| compound | space group | method | G-modulus [GPa] | modulus of elasticity [GPa] |
|---|---|---|---|---|
| In1 La4 S3 | Pm-3m, no. 221 | r2SCAN | 39 | 99 |
| Cr6AlSi2B6 | Cmmm | r2SCAN | 175 | 426 |
| Lu1 Pt1 Sn1 | F-43m, no. 216 | LDA | 41 | 110 |
| MgSb2I2 | R-3m | r2SCAN+rVV10 | 11 | 28 |